Computed values

SiH2F adsorbate on Ir(211) by optB88-vdW//rev-vdW-DF2 (remark: the same calculation in rev-vdW-DF2 missed its lab check; a pose with a barely broken bond is lower; some starts fell apart, so it may be short-lived) => E_form (ref. HF(g), SiH4(g), H2(g)) -2.57 eV
RuH(PF3)3 adsorbate on Ru/Si-terminated RuSi(110) in the CsCl structure by rev-vdW-DF2 (remark: this method missed its lab check) => formation energy ΔE_f with respect to solid ruthenium and gaseous HF, PH3 and H2 -7.85 eV
CH2OH adsorbed on Mo(111) by rev-vdW-DF2 (remark: this method missed its lab check) => E_form (ref. CH4(g), H2O(g), H2(g)) 0.50 eV
CCO adsorbed on Ru(10-15) by rev-vdW-DF2 (remark: this method missed its lab check) => E_form (ref. CH4(g), H2O(g), H2(g)) 2.08 eV
P2 on Al/Ir-terminated IrAl(110) by rev-vdW-DF2 (remark: this method missed its lab check; an adsorbate's atoms are at most weakly bonded to each other) => reaction energy of formation from gaseous PH3 and gaseous H2 -2.64 eV
near-interfacial H_i defect in an a-Al2O3/a-InGaZnO4 stack, 0.1 Å from interface 2 in a-Al2O3, bonded to 1 O for q = +1 and to 1 Ga for q = -1, E_F at the VBM of a-InGaZnO4, relative to H2 molecules by HSE06 hybrid DFT (remark: one site in one model; its depth differs with its charge; not checked against measurements) => ΔH_f (q = +1) -3.47 eV
SiClCH3 adsorbed on Si-terminated ZrSi2(021) (axes c < a < b) by RPBE//rev-vdW-DF2 (remark: the same calculation in rev-vdW-DF2 missed its lab check) => formation energy referenced to gas-phase CH4, SiH4, HCl and H2 -0.74 eV
CH2CC surface species on a NiSi2(111) slab with silicon termination by RPBE//rev-vdW-DF2 (remark: the same calculation in rev-vdW-DF2 missed its lab check) => reaction energy of formation from gaseous CH4 and gaseous H2 5.37 eV